First-principles data

harmonic transition-state theory on rev-vdW-DF2 gives the reaction Rh(MeCp)* + O* → Rh(cyclo[C(CH2)CHCHCHCH])* + OH* on Rh(100) (remark: this method missed its lab check on barriers; an adsorbate's ring lies on the surface, and has nearly left its metal; the barrier may be far too high, as the path may not begin at the reactant's lowest pose) a log10 kb (s⁻¹ per site, unit coverages) at 300 °C of -0.1.

harmonic transition-state theory on RPBE//rev-vdW-DF2 predicts that the splitting of surface-bound H₂O₂ into surface-bound OOH and one hydrogen adatom on iridium (111) precovered with methylcyclopentadienyl at an areal density of 1.9 nm⁻² (simulation cell of 1.61 nm² in the surface plane) (remark: an adsorbed state may be short-lived) has a log10 kb (s⁻¹ per site, unit coverages) at 300 °C of 8.5.

harmonic transition-state theory on r²SCAN+rVV10//rev-vdW-DF2 gives Ru(acac)2* + O* → Ru(acac)* + CH₃C(O)₂CHC(CH₃)O* on Ru(101̄1) (acac: acetylacetonate) (remark: the same calculation in rev-vdW-DF2 missed its lab check on barriers; close to its periodic image, so may depend on the cell's size; the path may rise further; a much lower path may exist; only an estimate, as no saddle converged) a log10 kb (s⁻¹ per site, unit coverages) at 300 °C of -4.8.

harmonic transition-state theory on RPBE//rev-vdW-DF2 predicts that CH₃CNCH₂* dissociating to CH₃C* + CH₂N* on Al/Cu-terminated θ-CuAl₂ (101) (remark: a lower minimum than the products' lies just after the saddle) has a log10 kb (s⁻¹ per site, unit coverages) at 300 °C of 3.5.

harmonic transition-state theory on RPBE//rev-vdW-DF2 predicts that the reaction HCOOH* → CHOH* + O* on Mo(110) precovered with 2.3 acac per nm² (1.75 nm² cell, acac: acetylacetonate) (remark: the layer has a lower arrangement that the search missed) has a log10 kb (s⁻¹ per site, unit coverages) at 300 °C of -0.6.

harmonic transition-state theory on RPBE//rev-vdW-DF2 predicts that the reaction Ni(iPr-amd)2* + H* → Ni(iPr-amd)* + HiPr-amd* on Al-terminated NiAl(100) (HiPr-amd: N,N'-diisopropylacetamidine, iPr-amd: N,N'-diisopropylacetamidinate) (remark: the path may rise further; only an estimate, as no saddle converged) has a log10 kb (s⁻¹ per site, unit coverages) at 300 °C of -28.4.

harmonic transition-state theory on optB88-vdW//rev-vdW-DF2 gives the elementary step SiHCl₃* → SiHCl₂* + Cl* on the Si termination of NbSi₂(101̄2) at 16.3 nm⁻² F precoverage (simulation cell of 1.53 nm² in the surface plane) (remark: the same calculation in rev-vdW-DF2 missed its lab check on clean surfaces' barriers; the surface itself rearranges; the layer rearranges into a higher form than its reference, and a lower one may exist; an adsorbed state may be short-lived; the layer has a lower arrangement that the search missed; the barrier may be too high, as the path starts above the reactants' lowest state; may include a further rebuilding of the surface) a log10 kb (s⁻¹ per site, unit coverages) at 300 °C of -13.5.